When Th3PaO8 (R-3m) is calculated with DFT (r2SCAN), the largest atomic moment is 0.76 μB.

When Fe3O3Br2 (Immm) is calculated with r2SCAN+rVV10, the largest atomic moment is 3.70 μB, the magnetisation is 0.00 T, the size of the spin polarisation at Fermi level is 0.0 % and the lead of parallel spins over the best other order is -110 meV per magnetic atom.

We ran r2SCAN+rVV10 on Bi4ZnMn3 (P6_3/mmc) and found that its largest atomic moment is 4.00 μB, its magnetisation is 0.69 T, its size of the spin polarisation at Fermi level is 51 % and its lead of parallel spins over the best other order is 53.6 meV per magnetic atom.

We ran DFT (PBE) on Pd2MgGd (Fm-3m) and found that its largest atomic moment is 6.97 μB, its magnetisation is 0.00 T, its size of the spin polarisation at Fermi level is 0.0 % and its lead of parallel spins over the best other order is -7 meV per magnetic atom.